Calculated properties

r²SCAN+rVV10 run on NaOH·2H2O (I4mm) finished: magnetic moment per atom = 0.0 μB per atom
r²SCAN+rVV10 run on Nb9Se (P4/m) finished: magnetic moment per atom = 0.0 μB per atom
r²SCAN+U run on Fe2 O4 Tl1 (Fd-3m) finished: magnetic moment per atom = 1.3 μB per atom
r2SCAN meta-GGA run on C1 Lu1 (Fm-3m) finished: magnetic moment per atom = 0.0 μB per atom
r²SCAN+rVV10 run on Gd2 Pb1 Te4 (P2/m) finished: magnetic moment per atom = 0.0 μB per atom
r2SCAN meta-GGA run on As3 Li1 Mn3 Na1 (R3m) (remark: the magnetic order is undecided) finished: magnetic moment per atom = 0.0 μB per atom
r2SCAN meta-GGA run on B2 Fe1 Ir4 Sc2 Ti1 (P4/mbm) (remark: the magnetic order is undecided) finished: magnetic moment per atom = 0.0 μB per atom
r²SCAN+U run on Ni5 O8 V1 (F-43m) finished: magnetic moment per atom = 0.4 μB per atom
r²SCAN+U run on Co1 Fe1 Mn1 O4 (Imma) finished: magnetic moment per atom = 0.3 μB per atom
DFT (PBE) run on Be8 Ni9 Tm2 (R-3m) (remark: 4f moments left out) finished: magnetic moment per atom = 0.0 μB per atom
DFT (PBEsol) run on Cs3AgC4 (I-4m2) finished: magnetic moment per atom = 0.0 μB per atom
vdW-DF3-opt2 run on Ba1 F4 Ra1 (R-3m) finished: magnetic moment per atom = 0.0 μB per atom
r2SCAN meta-GGA run on Li2MgSnS4 (Pna21) finished: magnetic moment per atom = 0.0 μB per atom
DFT (PBEsol) run on BaCdH4 (P21/m) finished: magnetic moment per atom = 0.0 μB per atom
r²SCAN+rVV10 run on 3R-CuRhO2 finished: magnetic moment per atom = 0.0 μB per atom
r2SCAN meta-GGA run on Mn2 Na1 Ni1 O6 (Cmcm) finished: magnetic moment per atom = 0.0 μB per atom
r²SCAN+rVV10 run on Cr1 Ni1 O3 (R32) finished: magnetic moment per atom = 0.8 μB per atom
rev-vdW-DF2 run on I1 Mo1 Te1 (F-43m) finished: magnetic moment per atom = 0.0 μB per atom
r²SCAN+rVV10 run on Ag1 Sb1 Sn3 Te5 (Cm) finished: magnetic moment per atom = 0.0 μB per atom
r2SCAN meta-GGA run on Cu1 Pt1 Ti1 (I4mm) finished: magnetic moment per atom = 0.0 μB per atom
r2SCAN meta-GGA run on Mg5 Ni3 Sb1 (P1) finished: magnetic moment per atom = 0.0 μB per atom
DFT (PBEsol) run on H1 Zr1 (Pm-3) finished: magnetic moment per atom = 0.0 μB per atom
r²SCAN+rVV10 run on Mg5 Si2 Te1 (P4/nmm) finished: magnetic moment per atom = 0.0 μB per atom
r²SCAN+U run on NiU3O10 (P-1) finished: magnetic moment per atom = 0.0 μB per atom